First-principles data

Q: What does r2SCAN give for Mg2CuF8 (space group C2/m, No. 12)?
A: The average of the 8 shortest interatomic distances from the Mg site is 2.259 Å.